Pd2Se (Pnma); r2SCAN; shear modulus: 16 GPa; Young's modulus: 46 GPa
Cu3NiO6 (R3); r2SCAN+U; energy above competing phases: 68 meV/atom; states at Fermi level: 0.27 per eV per atom
Mg5Mo2O8 (I4/mmm); r2SCAN+U; shear modulus: 118 GPa; Young's modulus: 288 GPa
tetragonal ordered Sn0.5Ge0.5As (I-42d, no. 122); r2SCAN; relative energy of the α-NaFeO2-type form: -94 meV per atom